compound	symmetry	method	calculated band gap [eV]
tetragonal UBa2N2S2	I4/mmm, #139	HSE	1.29